First-principles data

According to DFT-PBEsol, ScAlN2 (P3m1) has an E_f of -1.51 eV per atom.
At the DFT-PBE level, AlB2N2P (P3m1) shows an E_f of -0.57 eV per atom.
According to r2SCAN+D3(BJ), ordered InP0.2As0.8 (No. 160) (remark: doubtful: it includes the strain energy of another functional's geometry) has an E_f of -0.36 eV per atom.
According to DFT-PBEsol, gadolinium nitride (No. 225) has an E_f of -1.76 eV per atom. As measured, it has a formation enthalpy of -331 kJ/mol (rock salt).
According to PET-MAD-S 1.6 (machine-learned potential), AlB2P3 (No. 156) has an E_f of -0.32 eV per atom.
According to rev-vdW-DF2, SnSi2CGe2 (P3m1) has an E_f of 0.29 eV per atom.
At the PET-OMat-S (machine-learned potential) level, LiScCoH5 (No. 129) shows an E_f of -0.41 eV per atom.
According to DFT-PBEsol, K5NBr2 (No. 123) (remark: doubtful: it includes the strain energy of another functional's geometry) has an E_f of -0.63 eV per atom.
At the TPSS level, Sn2PbSi (No. 115) shows an E_f of 0.26 eV per atom.
At the DFT (r2SCAN) level, Fe4CoPd2Ni (R3m) (remark: doubtful: it includes the strain energy of another functional's geometry) shows an E_f of 0.05 eV per atom.
At the SevenNet-0 (machine-learned potential) level, ordered Hg0.5Zn0.5Te (No. 156) shows an E_f of -0.33 eV per atom.
At the DFT-PBEsol level, Re2Al (I4/mmm) shows an E_f of -0.24 eV per atom.
According to PET-OMat-S (machine-learned potential), CrFeZn2 (No. 123) (remark: not the ground state) has an E_f of 0.21 eV per atom.
At the DFT (LDA) level, YScInN3 (No. 107) shows an E_f of -1.47 eV per atom.
According to PET-OMat-S (machine-learned potential), KRbInLiCl6 (No. 216) has an E_f of -1.78 eV per atom.
At the DFT-PBEsol level, NiAs-type NiTe (P63/mmc) (remark: doubtful) shows an E_f of -0.24 eV per atom. As measured, it has a formation enthalpy of -35.6 kJ/mol (hexagonal, 298 K).
According to MACE-MPA-0 (machine-learned potential), ordered Sn0.25Ge0.75 (No. 8) has an E_f of 0.04 eV per atom.
According to PET-OMAD-S (machine-learned potential), Be5Zr (No. 191) has an E_f of -0.25 eV per atom.
At the RPBE level, Hf2ZrSiO8 (I-4m2) (remark: doubtful: it includes the strain energy of another functional's geometry) shows an E_f of -2.91 eV per atom.
At the DFT (r2SCAN) level, delafossite copper aluminum oxide (No. 166) (remark: doubtful: it includes the strain energy of another functional's geometry) shows an E_f of -2.25 eV per atom.
At the WC level, Al5BN6 (No. 146) (remark: doubtful: it includes the strain energy of another functional's geometry) shows an E_f of -1.54 eV per atom.
At the LAK level, Sr2TiSnO6 (No. 87) (remark: doubtful: it includes the strain energy of another functional's geometry) shows an E_f of -3.03 eV per atom.
At the DFT-PBE level, LuIn2Ge (No. 123) shows an E_f of -0.33 eV per atom.
At the DFT-PBE level, Tl6AsSbO6 (No. 8) shows an E_f of -0.85 eV per atom.
At the SevenNet-l3i5 (machine-learned potential) level, Au2In (P63/mmc) shows an E_f of -0.13 eV per atom.
According to DFT-PBE, TaMoS4 (No. 187) (remark: doubtful: it includes the strain energy of another functional's geometry) has an E_f of -1.02 eV per atom.
At the PET-MAD-S 1.6+D3(BJ) (machine-learned potential) level, TlGa3AlN5 (No. 160) shows an E_f of -0.52 eV per atom.
According to DFT-PBEsol, Ge3SSeTe (No. 156) has an E_f of -0.18 eV per atom.
According to DFT-PBE, TiVC2 (No. 123) has an E_f of -0.68 eV per atom.
According to PET-OMat-S (machine-learned potential), Cd3HgS2Se2 (No. 25) has an E_f of -0.51 eV per atom.
At the r2SCAN+rVV10 level, tin carbide (No. 186) (started as P63mc) shows an E_f of 0.67 eV per atom.
At the DFT (LDA) level, antiperovskite Cr3GaN (Pm-3m) shows an E_f of -0.48 eV per atom.